DFT results

Crystal, Symmetry, Functional, min. optical phonon freq. at Γ (imag. as negative) [1/cm]
CdHe2HfF6, Fm-3m, DFT-LDA, -38.85